When substitutional N on an O site near the amorphous SiO$_{2}$/amorphous InGaZnO$_{4}$ interface (a-InGaZnO$_{4}$ side, 1.3 Å from interface 1, local coordination 1 Ga + 2 In) is calculated with TASK (remark: one site in one model; the same calculation in HSE06 missed its lab check), the thermodynamic transition level ε(0/-1) relative to the valence band maximum of amorphous InGaZnO$_{4}$ is 1.32 eV.